Calculated properties

Within PBEsol, Zr₂ZnGe [P4/mmm, #123] is found to have a calculated energy gap of 0.0 eV.